DFT results

Compound, Space group, Theory, Cell volume per atom [A^3/atom]
Bi4AuTe3, R-3m, r2SCAN+D4, 32.1